{"formula": "pristine Cu(111) against a β-Si3N4(0001) surface carrying 6.0 OH and 6.0 NH groups per nm²", "case": "initial uptake of HfI4 with no inhibitor, partial pressure of the precursor: 10 Pa", "xc": "transition-state theory on optB88-vdW//r2SCAN+rVV10 (no better than guessing on published processes)", "remark": "r2SCAN+rVV10 missed its lab check on sticking probabilities; first steps on ideal surfaces, not a film's selectivity; the limits are for a further step that takes 1 s or no time; the slab has a lower form; this approach missed its lab check on selectivity; uptake on Cu(111) may be too high; uptake on hydroxylated Si3N4 may be too low", "lower end of the estimated range of log10 of the Cu(111) versus hydroxylated Si3N4 uptake-rate ratio at 150 °C": 0.0, "upper bound on log₁₀(r_Cu(111)/r_Si3N4) for hydroxylated Si3N4 at 150 °C": 4.2}